## NaAlSnPbO6 [No. 146]
SevenNet-0 (machine-learned potential) results
energy of formation: -1.75 eV/atom

## K3ScH4F2 [No. 2]
LDA results
remark: doubtful: it includes the strain energy of another functional's geometry
energy of formation: -1.52 eV/atom

## NbNiGe [No. 62]
LDA results
remark: doubtful: it includes the strain energy of another functional's geometry
energy of formation: -0.58 eV/atom

## LaPtGa3 [I4mm]
rev-vdW-DF2 results
remark: doubtful: it includes the strain energy of another functional's geometry
energy of formation: -0.82 eV/atom

## Co2NiSi3 [No. 164]
r²SCAN+rVV10 results
energy of formation: -0.31 eV/atom

## GdY3Sc4O12 [No. 6]
SCAN+rVV10 results
remark: doubtful: it includes the strain energy of another functional's geometry
energy of formation: -3.97 eV/atom

## TiNbNi2Zn2 [P-3m1]
HSE06 results
remark: doubtful: it includes the strain energy of another functional's geometry
energy of formation: -0.25 eV/atom

## Ta2Ni3Rh [No. 38]
optPBE-vdW results
energy of formation: -0.38 eV/atom

## K2CuVS4 [No. 70]
r²SCAN+rVV10 results
remark: doubtful: it includes the strain energy of another functional's geometry
energy of formation: -1.25 eV/atom

## Al5PAsSb3 [No. 44]
LDA results
remark: doubtful: it includes the strain energy of another functional's geometry
energy of formation: -0.25 eV/atom

## Ba3VO6 [Cmc21]
PBEsol results
energy of formation: -2.64 eV/atom

## Y2NiSi2 [No. 12]
SevenNet-l3i5 (machine-learned potential) results
energy of formation: -0.84 eV/atom

## In3Ga4Ge2 [P-62m]
SevenNet-l3i5 (machine-learned potential) results
energy of formation: 0.07 eV/atom

## SrRuOsO6 [No. 149]
PBEsol results
remark: doubtful
energy of formation: -1.56 eV/atom

## HfPt4S2Se8 [Cm], sheet, 1 layer
LDA results
remark: doubtful: it includes the strain energy of another functional's geometry
energy of formation: -0.47 eV/atom

## ZrPdSb [No. 62]
r²SCAN+SOC results
remark: doubtful: it includes the strain energy of another functional's geometry
energy of formation: -0.81 eV/atom

## CoTiRhSe4 [No. 8]
r²SCAN results
energy of formation: -0.79 eV/atom

## BaCa2Br6 [No. 162]
vdW-DF2 results
remark: doubtful: it includes the strain energy of another functional's geometry
energy of formation: -2.47 eV/atom

## InGaS2Se [No. 36], two-dimensional (2D) nanosheet, 1-layer
r²SCAN+D3(BJ) results
energy of formation: -0.78 eV/atom

## EuRhAl4SiGe [I4/mmm]
MACE-MPA-0 (machine-learned potential) results
energy of formation: -0.58 eV/atom

## MgSnP [No. 129]
PBEsol results
energy of formation: -0.29 eV/atom

## RhCoAl2 [No. 123]
r²SCAN results
remark: doubtful
energy of formation: -0.86 eV/atom

## ZnSnO3 [No. 160], two-dimensional (2D) nanosheet, 1-layer
optPBE-vdW results
energy of formation: -1.51 eV/atom

## K3LaBr6 [R-3]
WC results
remark: doubtful: it includes the strain energy of another functional's geometry
energy of formation: -1.97 eV/atom

## FeRu3Al12 [No. 38]
PBEsol results
energy of formation: -0.42 eV/atom

## BaSr3Ir2O9 [No. 164]
MACE-MPA-0 (machine-learned potential) results
energy of formation: -1.96 eV/atom

## Hf6AlAs2 [No. 189]
TM results
remark: doubtful: it includes the strain energy of another functional's geometry
energy of formation: -0.69 eV/atom

## Sc4Pt2AuAg [No. 166]
LDA results
remark: doubtful: it includes the strain energy of another functional's geometry
energy of formation: -0.93 eV/atom

## CsTlF2 [No. 12]
r²SCAN+D4 results
remark: doubtful: it includes the strain energy of another functional's geometry
energy of formation: -2.39 eV/atom

## V4Mo5 [No. 139]
HSE06 results
remark: doubtful: it includes the strain energy of another functional's geometry
energy of formation: -0.13 eV/atom

## CeIr2Ge2 [P4/nmm]
SevenNet-l3i5 (machine-learned potential) results
energy of formation: -0.78 eV/atom

## Ti4AlSiN2 [No. 187]
OFR2 results
remark: doubtful: it includes the strain energy of another functional's geometry
energy of formation: -1.32 eV/atom